DFT results

compound, case, functional, remark, result
gas-phase reaction SiMe3F → SiMe2F + Me, -, ωB97M-V//PBE0-D3(BJ), -, bond dissociation enthalpy (BDE) at 298 K 406.4 kJ/mol; G(products) − G(reactants) at 298 K and 1 bar 355 kJ/mol; G(products) − G(reactants) at 500 K and 1 bar 320 kJ/mol; G(products) − G(reactants) at 700 K and 1 bar 285 kJ/mol
InGaZnO₄ with an amorphous structure, "Zn atom (bonded to 4 O; 3.93 Å from the defect) at interstitial H (charge -1; as H on metal; nearest metals Zn at 1.8 Å, In at 1.8 Å, In at 2.6 Å, In at 3.2 Å and Ga at 3.3 Å)", LAK on r2SCAN geometries, such values missed their lab check; a learned potential made the glass; usually not the lowest form at this charge; includes a lasting rearrangement of the glass, zinc-67 quadrupolar coupling C_Q -14.3 MHz
"the aqueous conversion of [Sn(OH)2(H2O)] (distorted trigonal pyramidal, singlet) to [Sn(OH)2(H2O)2] (seesaw, singlet)", balanced by liquid water, PBE0-D3(BJ)/SMD//B3LYP-D4 with no outer waters, not checked against measurements, Gibbs energy change under standard-state conditions at 25 °C 10.9 kJ/mol
Ge–H bond scission by OH⁻(aq) in the GeH(GeH₃)₂-H cluster model of germanium, "with 6 extra explicit water molecules and 1 M etchant, via a direct route with no adduct, other than the lowest route identified", LC-ωPBE-D3(BJ)/SMD//B3LYP-D4, this method missed its lab check; ωB97M-V's barriers for Ge and SiGe are far above those from measured etch rates, "overall free-energy barrier ΔG‡ (25 °C, largest climb from the reactants or any earlier minimum) 132.4 kJ/mol"
amorphous SiO₂ with a surface OH density of 4.1 nm⁻², "Si atom (in C6H16NSi; bonded to 2 H and N, and to O of the surface) of reacted SiH3(NiPr2) (split into C6H16NSi (on O) and H (on Si)), coverage = 0.69/nm2", r2SCAN ΔSCF on r2SCAN+rVV10 geometries, "its lab check passed, but had no case like this; one small patch, and a learned potential made the glass; the surface is metastable, as it has a lower form; other products may be lower", binding energy Eb of the silicon 2p3/2 level with respect to the vacuum level of the surface without adsorbates (calibrated to one measured line) 107.51 eV; Si 2p3/2 relative binding energy (substrate line set to zero) -1.35 eV; initial-state component of the Si 2p3/2 binding energy shift with respect to the substrate line -1.15 eV; final-state contribution to the Si 2p3/2 core-level shift relative to the substrate peak -0.20 eV
rutile TiO₂–ZrO₂ with (100) superlattice ordering, "2 and 1 cation planes in turn, stress-free, space group Pnn2, the ideal rutile cell's axes", DFT (LDA), not checked against measurements; the rutile cell can't hold a distortion that may lower it; undoped rutile TiO2 comes out much too soft, average a-axis polar displacement of titanium atoms 0.000 Å; average polar displacement of Ti along b 0.000 Å; average polar shift of Ti in the c direction 0.144 Å
organosilicate glass (SiCOH) with one methyl group to three Si (modelled as Si30C10O55H30), "reaction Si-O + NH3 → Si-NH2 + H-O of one molecule with one Si-O bond, at one 1.63 Å bond picked for a low product, with the attacked Si bonded to 3 O and 1 C, and the leaving O to 2 Si at an angle of 151° to the bond", r2SCAN on r2SCAN+rVV10 geometries, not checked against measurements; the glass is a bond-switching model, pre-reactive complex energy relative to the separated reactants (free molecule and empty glass) -0.04 eV
gas-phase reaction Ir(hfac)(CO)2 → Ir(CF3)(CO)2 + CF3C(O)CHCO, hfac: hexafluoroacetylacetonate, RPBE//PBE0-D3(BJ), not checked against measurements, ΔHr(T = 298 K) 202.7 kJ/mol